DFT results

compound, symmetry, theory, remark, mean electron effective mass [m_e]
K2Cs2SSe, P4mm, MS2, -, 0.39
RbK2TeH, No. 123, LMBJ, -, 0.54
BaSrPb2Br8, No. 2, r2SCAN+rVV10, doubtful, 0.60
Ag2B2S3Se, No. 5, DFT-LDA, -, 0.35
Ba4TeO3, Pm-3m, r2SCAN meta-GGA, -, 0.45
Mg2ZrO4, C2/m, LDA+U, -, 0.76
ZnAlPO, Pca21, PBEsol+D3, -, 0.21
Mg2GeS4, Fd-3m, rSCAN, -, 0.16
LiTiRhSi, No. 216, mTASK, -, 0.68
Al4PAs2Sb, No. 111, r2SCAN meta-GGA, -, 0.22
SbSe2S3F, No. 1, r2SCAN+D3(BJ), doubtful, 0.82
SrBiPO6, No. 149, r2SCAN meta-GGA, -, 0.50
K4Pd2SO5, No. 8, BLYP, -, 3.67
Sr2Ca2As2S, No. 139, GLLB-SC, -, 0.19
LaScGeO5, No. 15, r2SCAN+D3(BJ)-ATM, -, 0.55
AuGaSe2, No. 84, MGGAC, -, 1.01
Zn4Se3SF4, No. 1, r2SCAN meta-GGA, -, 0.52
In4P3Sb, No. 215, TASK, -, 0.09
KNa2P, Pmmn, GGA-PBEsol, doubtful: the gap is so narrow that the bands may be inverted, 0.09
sodium hydroselenide, No. 5, r2SCAN meta-GGA, -, 0.39
lithium indium sulfide, No. 31, rev-vdW-DF2, -, 0.25
AgCdCl3, C2/m, r2SCAN meta-GGA, -, 0.35
MgAg2GeS4, No. 82, DFT-LDA, -, 0.17
Zn3SnSe4, No. 121, TASK, -, 0.34